Relaxed structures from a DFT study of these cases:
- interstitial O in Al3Y (P63/mmc)
- interstitial O next to a vacancy of Y in Al3Y (P63/mmc)
- interstitial O next to a vacancy of Al in Al3Y (P63/mmc)

They can include metastable forms and reference structures, such as a clean host or a free molecule. Learned potentials proposed many of the starting structures, and made any amorphous part.

A periodic cell (Al215OY72), relaxed in r2SCAN:
288
Lattice="0 0 18.274 18.8951 0 0 -9.4475 16.3636 0" pbc="T T T"
Al 1.329 0.773 1.073
Al 4.908 0.786 1.145
Al 7.667 0.791 1.139
Al 11.213 0.79 1.139
Al 13.958 0.785 1.137
Al 17.467 0.776 1.124
Y 12.598 3.63 1.143
Al 3.141 3.878 1.148
Al 9.445 3.871 1.142
Al 15.748 3.859 1.144
Al -1.778 6.241 1.14
Al 8.078 6.247 1.142
Al 10.82 6.243 1.142
Al 14.37 6.243 1.139
Al 1.775 6.267 1.139
Al 4.526 6.262 1.141
Y -3.145 9.084 1.14
Y 3.147 9.104 1.134
Y 9.445 9.09 1.144
Al -0.001 9.33 1.141
Al 6.299 9.329 1.138
Al 12.595 9.311 1.14
Al -4.927 11.68 1.137
Al -1.375 11.7 1.139
Al 1.366 11.704 1.139
Al 4.93 11.701 1.141
Al 7.673 11.706 1.137
Al 11.222 11.689 1.136
Y -6.274 14.479 1.09
Y -0.008 14.541 1.14
Y 6.271 14.531 1.118
Al 9.444 14.749 1.126
Al -3.149 14.779 1.141
Al 3.135 14.779 1.141
Y -0.007 3.65 1.164
Y 6.297 3.639 1.154
O 1.384 0.892 2.861
Al 6.319 1.569 3.43
Al 12.585 1.575 3.424
Y 9.443 1.819 3.427
Y 15.706 1.812 3.425
Al -1.789 4.661 3.43
Al 1.8 4.71 3.429
Al 4.541 4.712 3.433
Al 8.08 4.667 3.43
Al 10.819 4.659 3.428
Al 14.373 4.66 3.427
Al -3.149 7.035 3.428
Al 9.453 7.035 3.429
Al 3.152 7.071 3.429
Y -0.005 7.289 3.424
Y 6.311 7.286 3.427
Y 12.598 7.265 3.429
Al -4.925 10.107 3.427
Al -1.372 10.118 3.426
Al 1.369 10.12 3.426
Al 4.924 10.122 3.427
Al 7.666 10.133 3.426
Al 11.229 10.119 3.426
Al -6.293 12.488 3.422
Al -0.006 12.493 3.425
Al 6.3 12.52 3.426
Y -3.153 12.724 3.422
Y 3.146 12.725 3.423
Y 9.45 12.759 3.423
Al -4.549 15.565 3.42
Al -1.778 15.562 3.43
Al 1.766 15.566 3.427
Al 4.523 15.563 3.425
Al 7.985 15.589 3.411
Y 3.217 1.88 3.477
Al -8.048 15.556 3.455
Al 4.96 0.78 5.725
Al 7.685 0.784 5.719
Al 11.218 0.788 5.712
Al 13.953 0.784 5.709
Al 17.555 0.809 5.666
Y 0.013 3.64 5.697
Y 6.293 3.637 5.715
Y 12.601 3.631 5.71
Al 3.15 3.919 5.725
Al 9.447 3.87 5.714
Al 15.757 3.864 5.706
Al -1.77 6.243 5.713
Al 8.077 6.249 5.715
Al 10.823 6.245 5.714
Al 14.374 6.244 5.716
Al 1.774 6.276 5.717
Al 4.532 6.283 5.721
Y -3.146 9.085 5.714
Y 3.147 9.112 5.72
Y 9.447 9.095 5.71
Al 0 9.329 5.712
Al 6.299 9.333 5.715
Al 12.598 9.32 5.712
Al -4.924 11.699 5.709
Al -1.375 11.701 5.711
Al 1.367 11.704 5.713
Al 4.928 11.71 5.709
Al 7.669 11.709 5.71
Al 11.231 11.701 5.707
Y -6.298 14.545 5.724
Y -0.001 14.538 5.712
Y 6.289 14.552 5.729
Al -3.149 14.775 5.709
Al 3.142 14.775 5.709
Al 9.45 14.797 5.699
Al 1.369 0.772 5.851
Al 0.001 1.605 8.025
Al 6.311 1.581 8.002
Al 12.593 1.582 7.996
Y 3.168 1.835 8.003
Y 9.451 1.818 8.001
Y 15.744 1.809 7.986
Al -1.765 4.652 7.985
Al 1.774 4.673 7.995
Al 4.524 4.683 8.002
Al 8.076 4.664 7.996
Al 10.819 4.662 7.994
Al 14.381 4.657 7.992
Al -3.149 7.03 7.993
Al 9.451 7.038 7.995
Al 3.152 7.052 7.999
Y -0.003 7.279 8.003
Y 6.307 7.285 8.003
Y 12.598 7.272 7.998
Al -4.927 10.118 7.993
Al -1.373 10.121 7.997
Al 1.368 10.123 8
Al 4.931 10.125 7.999
Al 7.674 10.124 7.995
Al 11.225 10.118 7.994
Al -6.298 12.493 7.997
Al -0.004 12.496 7.999
Al 6.301 12.494 7.996
Y -3.149 12.728 7.999
Y 3.147 12.728 7.997
Y 9.453 12.735 7.987
Al -8.056 15.567 8.03
Al -4.514 15.571 8.005
Al -1.771 15.567 8
Al 1.772 15.569 7.998
Al 4.511 15.573 7.997
Al 8.091 15.597 7.963
Al 1.387 0.807 10.295
Al 4.93 0.792 10.287
Al 7.672 0.791 10.282
Al 11.227 0.79 10.28
Al 13.969 0.793 10.277
Al 17.531 0.802 10.278
Y 0.005 3.644 10.285
Y 6.296 3.637 10.281
Y 12.599 3.634 10.277
Al 3.15 3.881 10.285
Al 9.447 3.872 10.281
Al 15.75 3.865 10.275
Al -1.779 6.24 10.279
Al 8.079 6.246 10.281
Al 10.819 6.244 10.279
Al 14.377 6.239 10.279
Al 1.781 6.253 10.283
Al 4.523 6.254 10.284
Y -3.148 9.086 10.275
Y 3.15 9.1 10.282
Y 9.447 9.092 10.279
Al -0.001 9.33 10.282
Al 6.301 9.336 10.282
Al 12.596 9.325 10.279
Al -4.926 11.697 10.28
Al -1.374 11.702 10.281
Al 1.368 11.703 10.281
Al 4.931 11.711 10.28
Al 7.674 11.71 10.278
Al 11.227 11.7 10.279
Y -6.292 14.543 10.29
Y 0.001 14.544 10.287
Y 6.309 14.558 10.268
Al -3.146 14.78 10.284
Al 3.151 14.779 10.28
Al 9.452 14.797 10.27
Al 0.002 1.59 12.562
Al 6.3 1.585 12.567
Al 12.597 1.584 12.561
Y 3.151 1.824 12.577
Y 9.448 1.817 12.56
Y 15.747 1.816 12.563
Al -1.778 4.659 12.565
Al 1.78 4.669 12.569
Al 4.522 4.669 12.567
Al 8.076 4.662 12.564
Al 10.819 4.659 12.563
Al 14.375 4.657 12.561
Al -3.149 7.033 12.562
Al 3.149 7.044 12.567
Al 9.449 7.035 12.562
Y -0.002 7.273 12.565
Y 6.301 7.278 12.563
Y 12.598 7.267 12.559
Al -4.925 10.11 12.562
Al -1.374 10.116 12.563
Al 1.369 10.119 12.564
Al 4.931 10.125 12.563
Al 7.673 10.125 12.561
Al 11.225 10.113 12.561
Al -6.297 12.486 12.565
Al -0.003 12.491 12.564
Al 6.302 12.505 12.561
Y -3.151 12.728 12.565
Y 3.147 12.728 12.562
Y 9.452 12.737 12.56
Al -8.076 15.581 12.56
Al -4.519 15.574 12.569
Al -1.778 15.573 12.566
Al 1.779 15.572 12.563
Al 4.524 15.57 12.56
Al 8.085 15.582 12.566
Al 1.361 0.789 14.84
Al 7.672 0.794 14.847
Al 11.217 0.791 14.843
Al 13.958 0.788 14.841
Al 17.524 0.791 14.847
Y 6.296 3.638 14.85
Y 12.598 3.633 14.848
Al 9.446 3.869 14.846
Al 15.747 3.872 14.846
Al -1.778 6.24 14.849
Al 8.077 6.244 14.846
Al 10.818 6.242 14.844
Al 14.373 6.242 14.844
Al 4.521 6.253 14.848
Y -3.145 9.082 14.846
Y 3.15 9.097 14.847
Y 9.446 9.088 14.842
Al 0 9.328 14.847
Al 6.298 9.328 14.843
Al 12.597 9.314 14.842
Al -4.925 11.69 14.845
Al -1.374 11.7 14.847
Al 1.368 11.703 14.847
Al 4.928 11.705 14.844
Al 7.669 11.703 14.841
Al 11.228 11.689 14.84
Y -0.002 14.545 14.842
Al -3.146 14.78 14.847
Al 3.145 14.778 14.844
Al 4.931 0.793 14.85
Y 0.003 3.633 14.858
Al 3.15 3.883 14.853
Al 1.776 6.253 14.851
Y -6.3 14.543 14.851
Y 6.3 14.552 14.854
Al 9.443 14.789 14.851
Al -0.02 1.586 17.14
Al 6.294 1.586 17.136
Al 12.585 1.582 17.129
Y 3.14 1.82 17.128
Y 9.442 1.82 17.131
Y 15.723 1.813 17.115
Al -1.775 4.653 17.142
Al 1.769 4.674 17.14
Al 4.518 4.667 17.138
Al 8.073 4.662 17.134
Al 10.817 4.659 17.131
Al 14.374 4.66 17.134
Al -3.154 7.031 17.132
Al 3.15 7.044 17.131
Al 9.448 7.037 17.131
Y -0.006 7.279 17.13
Y 6.302 7.275 17.129
Y 12.593 7.264 17.126
Al -4.925 10.098 17.126
Al -1.374 10.119 17.129
Al 1.368 10.122 17.128
Al 4.929 10.119 17.126
Al 7.672 10.115 17.128
Al 11.224 10.101 17.128
Al -6.297 12.463 17.12
Al -0.004 12.494 17.128
Al 6.3 12.485 17.124
Y -3.154 12.726 17.13
Y 3.147 12.726 17.129
Y 9.45 12.714 17.12
Al -8.081 15.556 17.12
Al -4.51 15.573 17.122
Al -1.776 15.574 17.128
Al 1.767 15.57 17.127
Al 4.502 15.571 17.123
Al 8.076 15.578 17.153

A periodic cell (Al215OY72), relaxed in r2SCAN:
288
Lattice="0 0 18.274 18.8951 0 0 -9.4475 16.3636 0" pbc="T T T"
Al 1.499 0.781 1.146
Al 4.944 0.791 1.148
Al 7.684 0.784 1.138
Al 11.211 0.784 1.138
Al 13.951 0.791 1.148
Al 17.396 0.781 1.146
Y 6.304 3.628 1.145
Y 12.591 3.628 1.145
Al 9.448 3.872 1.139
Al 4.536 6.247 1.138
Al 8.076 6.246 1.141
Al 10.819 6.246 1.141
Al 14.36 6.247 1.138
Al -1.8 6.254 1.134
Al 1.8 6.254 1.134
Y -3.154 9.096 1.137
Y 3.154 9.096 1.137
Y 9.448 9.096 1.149
Al 0 9.328 1.14
Al 6.301 9.331 1.14
Al 12.594 9.331 1.14
Al -4.934 11.706 1.147
Al -1.369 11.696 1.139
Al 1.369 11.696 1.139
Al 4.934 11.706 1.147
Al 7.681 11.716 1.142
Al 11.214 11.716 1.142
Y 0 14.533 1.134
Al -3.144 14.78 1.143
Al 3.144 14.78 1.143
Y 0 3.675 1.151
Al 3.15 3.843 1.153
Al 15.745 3.843 1.153
Y -6.3 14.561 1.151
Y 6.3 14.561 1.151
Al 9.448 14.676 1.15
O 0 1.56 1.724
Al 6.33 1.57 3.43
Al 12.565 1.57 3.43
Y 9.448 1.823 3.425
Al -1.813 4.676 3.424
Al 1.813 4.676 3.424
Al 4.541 4.674 3.427
Al 8.076 4.661 3.429
Al 10.819 4.661 3.429
Al 14.354 4.674 3.427
Al -3.158 7.047 3.425
Al 3.158 7.047 3.425
Al 9.448 7.035 3.429
Y 0 7.274 3.413
Y 6.306 7.277 3.426
Y 12.589 7.277 3.426
Al -4.926 10.119 3.427
Al -1.371 10.112 3.424
Al 1.371 10.112 3.424
Al 4.926 10.119 3.427
Al 7.665 10.131 3.429
Al 11.23 10.131 3.429
Al -6.298 12.512 3.434
Al 0 12.488 3.426
Al 6.298 12.512 3.434
Y -3.144 12.72 3.425
Y 3.144 12.72 3.425
Al -4.505 15.562 3.436
Al -1.757 15.559 3.426
Al 1.757 15.559 3.426
Al 4.505 15.562 3.436
Y 3.238 1.814 3.471
Y 15.657 1.814 3.471
Y 9.448 12.728 3.455
Al -8.029 15.562 3.46
Al 8.029 15.562 3.46
Al 1.36 0.78 5.676
Al 4.962 0.774 5.72
Al 7.694 0.782 5.719
Al 11.201 0.782 5.719
Al 13.934 0.774 5.72
Al 17.535 0.78 5.676
Y 0 3.632 5.675
Y 6.296 3.626 5.711
Y 12.599 3.626 5.711
Al 3.15 3.88 5.71
Al 9.448 3.87 5.716
Al 15.745 3.88 5.71
Al 8.075 6.246 5.714
Al 10.82 6.246 5.714
Al -1.777 6.251 5.707
Al 1.777 6.251 5.707
Al 4.53 6.255 5.715
Al 14.365 6.255 5.715
Y -3.149 9.093 5.712
Y 3.149 9.093 5.712
Y 9.448 9.094 5.709
Al 0 9.319 5.706
Al 6.297 9.327 5.714
Al 12.598 9.327 5.714
Al -4.923 11.701 5.713
Al -1.37 11.694 5.712
Al 1.37 11.694 5.712
Al 4.923 11.701 5.713
Al 7.664 11.702 5.723
Al 11.231 11.702 5.723
Y -6.277 14.54 5.73
Y 0 14.526 5.72
Y 6.277 14.54 5.73
Al -3.129 14.768 5.715
Al 3.129 14.768 5.715
Al 9.448 14.761 5.717
Al 0 1.578 7.973
Al 6.31 1.578 7.999
Al 12.585 1.578 7.999
Y 3.155 1.81 7.981
Y 9.448 1.82 8.007
Y 15.74 1.81 7.981
Al -1.77 4.656 7.977
Al 1.77 4.656 7.977
Al 4.522 4.664 7.991
Al 8.076 4.662 7.995
Al 10.819 4.662 7.995
Al 14.374 4.664 7.991
Al -3.151 7.036 7.992
Al 3.151 7.036 7.992
Al 9.448 7.04 7.994
Y 0 7.273 7.996
Y 6.302 7.277 8
Y 12.593 7.277 8
Al -4.927 10.117 7.998
Al -1.371 10.114 7.997
Al 1.371 10.114 7.997
Al 4.927 10.117 7.998
Al 7.67 10.117 7.998
Al 11.225 10.117 7.998
Al -6.296 12.49 8.001
Al 0 12.486 8.002
Al 6.296 12.49 8.001
Y -3.145 12.722 8.001
Y 3.145 12.722 8.001
Y 9.448 12.722 8.003
Al -8.081 15.579 7.972
Al -4.506 15.566 8.003
Al -1.766 15.565 8.004
Al 1.766 15.565 8.004
Al 4.506 15.566 8.003
Al 8.081 15.579 7.972
Al 1.365 0.794 10.27
Al 4.93 0.79 10.277
Al 7.671 0.788 10.284
Al 11.224 0.788 10.284
Al 13.965 0.79 10.277
Al 17.53 0.794 10.27
Y 0 3.637 10.265
Y 6.299 3.634 10.276
Y 12.596 3.634 10.276
Al 3.15 3.87 10.267
Al 9.448 3.873 10.282
Al 15.745 3.87 10.267
Al -1.78 6.243 10.272
Al 1.78 6.243 10.272
Al 4.521 6.244 10.277
Al 8.078 6.246 10.28
Al 10.817 6.246 10.28
Al 14.374 6.244 10.277
Y -3.149 9.089 10.278
Y 3.149 9.089 10.278
Y 9.448 9.094 10.281
Al 0 9.323 10.28
Al 6.299 9.33 10.282
Al 12.596 9.33 10.282
Al -4.927 11.704 10.283
Al -1.371 11.695 10.282
Al 1.371 11.695 10.282
Al 4.927 11.704 10.283
Al 7.669 11.704 10.284
Al 11.226 11.704 10.284
Y 0 14.538 10.291
Y -6.304 14.553 10.274
Y 6.304 14.553 10.274
Al -3.149 14.776 10.283
Al 3.149 14.776 10.283
Al 9.448 14.798 10.265
Al 0 1.595 12.547
Al 6.297 1.582 12.562
Al 12.598 1.582 12.562
Y 3.152 1.822 12.55
Y 9.448 1.818 12.566
Y 15.743 1.822 12.55
Al -1.786 4.666 12.551
Al 1.786 4.666 12.551
Al 4.525 4.664 12.557
Al 8.076 4.664 12.563
Al 10.819 4.664 12.563
Al 14.37 4.664 12.557
Al -3.152 7.039 12.56
Al 3.152 7.039 12.56
Al 9.448 7.04 12.564
Y 0 7.266 12.56
Y 6.3 7.276 12.559
Y 12.595 7.276 12.559
Al -4.929 10.121 12.564
Al -1.372 10.111 12.564
Al 1.372 10.111 12.564
Al 4.929 10.121 12.564
Al 7.671 10.124 12.563
Al 11.224 10.124 12.563
Al -6.297 12.503 12.565
Al 0 12.484 12.566
Al 6.297 12.503 12.565
Y -3.146 12.726 12.565
Y 3.146 12.726 12.565
Y 9.448 12.742 12.567
Al -8.082 15.582 12.562
Al -4.526 15.57 12.564
Al -1.782 15.571 12.566
Al 1.782 15.571 12.566
Al 4.526 15.57 12.564
Al 8.082 15.582 12.562
Al 1.382 0.809 14.815
Al 4.926 0.791 14.843
Al 7.668 0.789 14.847
Al 11.227 0.789 14.847
Al 13.969 0.791 14.843
Al 17.513 0.809 14.815
Y 6.299 3.636 14.845
Y 12.596 3.636 14.845
Y 0 3.659 14.823
Al 3.153 3.876 14.839
Al 9.448 3.875 14.845
Al 15.743 3.876 14.839
Al 4.527 6.247 14.844
Al 8.077 6.249 14.845
Al 10.819 6.249 14.845
Al 14.368 6.247 14.844
Al -1.786 6.252 14.843
Al 1.786 6.252 14.843
Y -3.154 9.093 14.849
Y 3.154 9.093 14.849
Y 9.448 9.097 14.847
Al 0 9.32 14.848
Al 6.3 9.329 14.845
Al 12.595 9.329 14.845
Al -4.927 11.706 14.847
Al -1.371 11.696 14.848
Al 1.371 11.696 14.848
Al 4.927 11.706 14.847
Al 7.663 11.703 14.843
Al 11.232 11.703 14.843
Y 0 14.542 14.842
Al -3.153 14.778 14.847
Al 3.153 14.778 14.847
Y -6.308 14.556 14.861
Y 6.308 14.556 14.861
Al 9.448 14.809 14.858
Al 0 1.603 17.005
Al 6.304 1.583 17.132
Al 12.591 1.583 17.132
Y 3.162 1.821 17.116
Y 9.448 1.82 17.126
Y 15.733 1.821 17.116
Al -1.791 4.672 17.129
Al 1.791 4.672 17.129
Al 4.526 4.661 17.135
Al 8.076 4.665 17.13
Al 10.819 4.665 17.13
Al 14.369 4.661 17.135
Al -3.162 7.041 17.128
Al 3.162 7.041 17.128
Al 9.448 7.042 17.132
Y 0 7.267 17.132
Y 6.307 7.278 17.129
Y 12.588 7.278 17.129
Al -4.934 10.124 17.133
Al -1.372 10.114 17.129
Al 1.372 10.114 17.129
Al 4.934 10.124 17.133
Al 7.675 10.122 17.135
Al 11.22 10.122 17.135
Al -6.302 12.495 17.134
Al 0 12.49 17.126
Al 6.302 12.495 17.134
Y -3.148 12.726 17.131
Y 3.148 12.726 17.131
Y 9.448 12.726 17.109
Al -4.512 15.575 17.135
Al -1.772 15.568 17.128
Al 1.772 15.568 17.128
Al 4.512 15.575 17.135
Al -8.089 15.603 17.158
Al 8.089 15.603 17.158

A periodic cell (Al215OY72), relaxed in r2SCAN:
288
Lattice="0 0 18.274 18.8951 0 0 -9.4475 16.3636 0" pbc="T T T"
Al 4.948 0.778 1.136
Al 7.682 0.788 1.136
Al 11.213 0.788 1.136
Al 13.947 0.778 1.136
Y 0 3.615 1.144
Y 6.285 3.628 1.14
Y 12.61 3.628 1.14
Al 9.448 3.865 1.142
Al 4.5 6.237 1.148
Al 8.079 6.24 1.143
Al 10.816 6.24 1.143
Al 14.395 6.237 1.148
Al -1.762 6.254 1.14
Al 1.762 6.254 1.14
Y -3.144 9.095 1.14
Y 3.144 9.095 1.14
Y 9.448 9.09 1.147
Al 6.298 9.333 1.144
Al 12.597 9.333 1.144
Al 0 9.352 1.134
Al -4.925 11.706 1.143
Al -1.372 11.713 1.137
Al 1.372 11.713 1.137
Al 4.925 11.706 1.143
Al 7.671 11.707 1.143
Al 11.224 11.707 1.143
Y -6.292 14.55 1.145
Y 0 14.545 1.129
Y 6.292 14.55 1.145
Al -3.139 14.773 1.139
Al 3.139 14.773 1.139
Al 9.448 14.789 1.144
Al 1.362 0.794 1.158
Al 17.533 0.794 1.158
Al 3.121 3.858 1.162
Al 15.774 3.858 1.162
Al 6.325 1.573 3.426
Al 12.57 1.573 3.426
Y 3.232 1.786 3.426
Y 9.448 1.818 3.426
Y 15.663 1.786 3.426
O 0 4.004 3.426
Al 4.541 4.647 3.426
Al 14.355 4.647 3.426
Al -1.754 4.659 3.426
Al 1.754 4.659 3.426
Al 8.068 4.653 3.426
Al 10.827 4.653 3.426
Al 9.448 7.028 3.426
Al -3.121 7.053 3.426
Al 3.121 7.053 3.426
Y 6.295 7.274 3.426
Y 12.6 7.274 3.426
Y 0 7.372 3.426
Al -4.923 10.119 3.426
Al -1.372 10.14 3.426
Al 1.372 10.14 3.426
Al 4.923 10.119 3.426
Al 7.667 10.13 3.426
Al 11.228 10.13 3.426
Al -6.294 12.505 3.426
Al 0 12.515 3.426
Al 6.294 12.505 3.426
Y -3.147 12.727 3.426
Y 3.147 12.727 3.426
Y 9.448 12.778 3.426
Al -4.507 15.562 3.426
Al -1.758 15.561 3.426
Al 1.758 15.561 3.426
Al 4.507 15.562 3.426
Al -8.071 15.659 3.426
Al 8.071 15.659 3.426
Al 1.362 0.794 5.695
Al 4.948 0.778 5.716
Al 7.682 0.788 5.717
Al 11.213 0.788 5.717
Al 13.947 0.778 5.716
Al 17.533 0.794 5.695
Y 0 3.615 5.709
Y 6.285 3.628 5.712
Y 12.61 3.628 5.712
Al 3.121 3.858 5.691
Al 9.448 3.865 5.711
Al 15.774 3.858 5.691
Al 4.5 6.237 5.705
Al 8.079 6.24 5.71
Al 10.816 6.24 5.71
Al 14.395 6.237 5.705
Al -1.762 6.254 5.713
Al 1.762 6.254 5.713
Y -3.144 9.095 5.713
Y 3.144 9.095 5.713
Y 9.448 9.09 5.706
Al 6.298 9.333 5.709
Al 12.597 9.333 5.709
Al 0 9.352 5.718
Al -4.925 11.706 5.71
Al -1.372 11.713 5.715
Al 1.372 11.713 5.715
Al 4.925 11.706 5.71
Al 7.671 11.707 5.71
Al 11.224 11.707 5.71
Y -6.292 14.55 5.708
Y 0 14.545 5.724
Y 6.292 14.55 5.708
Al -3.139 14.773 5.714
Al 3.139 14.773 5.714
Al 9.448 14.789 5.709
Al 0 1.562 8
Al 6.302 1.58 8
Al 12.593 1.58 8
Y 3.15 1.813 7.998
Y 9.448 1.818 8.003
Y 15.745 1.813 7.998
Al -1.77 4.657 8.001
Al 1.77 4.657 8.001
Al 4.509 4.66 7.994
Al 8.075 4.661 7.993
Al 10.82 4.661 7.993
Al 14.386 4.66 7.994
Al -3.142 7.033 7.996
Al 3.142 7.033 7.996
Al 9.448 7.038 7.991
Y 0 7.282 8.005
Y 6.291 7.267 7.984
Y 12.604 7.267 7.984
Al -4.927 10.119 7.993
Al -1.373 10.125 8
Al 1.373 10.125 8
Al 4.927 10.119 7.993
Al 7.669 10.116 7.991
Al 11.226 10.116 7.991
Al -6.299 12.494 7.992
Al 0 12.498 8.003
Al 6.299 12.494 7.992
Y -3.15 12.727 8.001
Y 3.15 12.727 8.001
Y 9.448 12.724 7.994
Al -8.079 15.574 7.977
Al -4.518 15.565 7.999
Al -1.774 15.569 8.002
Al 1.774 15.569 8.002
Al 4.518 15.565 7.999
Al 8.079 15.574 7.977
Al 1.368 0.782 10.283
Al 4.925 0.791 10.281
Al 7.668 0.791 10.283
Al 11.227 0.791 10.283
Al 13.97 0.791 10.281
Al 17.527 0.782 10.283
Y 0 3.625 10.292
Y 6.297 3.635 10.278
Y 12.598 3.635 10.278
Al 3.148 3.869 10.281
Al 9.448 3.874 10.281
Al 15.747 3.869 10.281
Al -1.777 6.243 10.283
Al 1.777 6.243 10.283
Al 4.52 6.244 10.279
Al 8.076 6.248 10.276
Al 10.819 6.248 10.276
Al 14.375 6.244 10.279
Y -3.147 9.09 10.277
Y 3.147 9.09 10.277
Y 9.448 9.094 10.277
Al 0 9.33 10.283
Al 6.298 9.323 10.277
Al 12.597 9.323 10.277
Al -4.929 11.7 10.28
Al -1.371 11.702 10.283
Al 1.371 11.702 10.283
Al 4.929 11.7 10.28
Al 7.668 11.698 10.278
Al 11.227 11.698 10.278
Y -6.302 14.546 10.275
Y 0 14.547 10.288
Y 6.302 14.546 10.275
Al -3.151 14.78 10.282
Al 3.151 14.78 10.282
Al 9.448 14.784 10.271
Al 0 1.57 12.563
Al 6.294 1.584 12.563
Al 12.601 1.584 12.563
Y 3.143 1.815 12.563
Y 9.448 1.819 12.563
Y 15.752 1.815 12.563
Al -1.781 4.661 12.563
Al 1.781 4.661 12.563
Al 4.522 4.662 12.563
Al 8.076 4.665 12.563
Al 10.819 4.665 12.563
Al 14.373 4.662 12.563
Al -3.151 7.038 12.563
Al 3.151 7.038 12.563
Al 9.448 7.04 12.563
Y 0 7.271 12.563
Y 6.3 7.272 12.563
Y 12.595 7.272 12.563
Al -4.928 10.114 12.563
Al -1.372 10.117 12.563
Al 1.372 10.117 12.563
Al 4.928 10.114 12.563
Al 7.67 10.115 12.563
Al 11.225 10.115 12.563
Al -6.3 12.491 12.563
Al 0 12.492 12.563
Al 6.3 12.491 12.563
Y -3.151 12.726 12.563
Y 3.151 12.726 12.563
Y 9.448 12.724 12.563
Al -8.083 15.566 12.563
Al -4.525 15.571 12.563
Al -1.782 15.572 12.563
Al 1.782 15.572 12.563
Al 4.525 15.571 12.563
Al 8.083 15.566 12.563
Al 1.368 0.782 14.844
Al 4.925 0.791 14.846
Al 7.668 0.791 14.843
Al 11.227 0.791 14.843
Al 13.97 0.791 14.846
Al 17.527 0.782 14.844
Y 0 3.625 14.835
Y 6.297 3.635 14.849
Y 12.598 3.635 14.849
Al 3.148 3.869 14.846
Al 9.448 3.874 14.846
Al 15.747 3.869 14.846
Al -1.777 6.243 14.844
Al 1.777 6.243 14.844
Al 4.52 6.244 14.848
Al 14.375 6.244 14.848
Y -3.147 9.09 14.849
Y 3.147 9.09 14.849
Y 9.448 9.094 14.849
Al 0 9.33 14.844
Al 6.298 9.323 14.85
Al 12.597 9.323 14.85
Al -4.929 11.7 14.847
Al -1.371 11.702 14.844
Al 1.371 11.702 14.844
Al 4.929 11.7 14.847
Al 7.668 11.698 14.849
Al 11.227 11.698 14.849
Y 0 14.547 14.839
Al -3.151 14.78 14.845
Al 3.151 14.78 14.845
Al 8.076 6.248 14.851
Al 10.819 6.248 14.851
Y -6.302 14.546 14.851
Y 6.302 14.546 14.851
Al 9.448 14.784 14.856
Al 0 1.562 17.127
Al 6.302 1.58 17.127
Al 12.593 1.58 17.127
Y 3.15 1.813 17.129
Y 9.448 1.818 17.123
Y 15.745 1.813 17.129
Al -1.77 4.657 17.126
Al 1.77 4.657 17.126
Al 4.509 4.66 17.133
Al 8.075 4.661 17.134
Al 10.82 4.661 17.134
Al 14.386 4.66 17.133
Al -3.142 7.033 17.131
Al 3.142 7.033 17.131
Al 9.448 7.038 17.135
Y 0 7.282 17.122
Y 6.291 7.267 17.143
Y 12.604 7.267 17.143
Al -4.927 10.119 17.134
Al -1.373 10.125 17.127
Al 1.373 10.125 17.127
Al 4.927 10.119 17.134
Al 7.669 10.116 17.136
Al 11.226 10.116 17.136
Al -6.299 12.494 17.135
Al 0 12.498 17.124
Al 6.299 12.494 17.135
Y -3.15 12.727 17.126
Y 3.15 12.727 17.126
Y 9.448 12.724 17.132
Al -8.079 15.574 17.149
Al -4.518 15.565 17.128
Al -1.774 15.569 17.125
Al 1.774 15.569 17.125
Al 4.518 15.565 17.128
Al 8.079 15.574 17.149
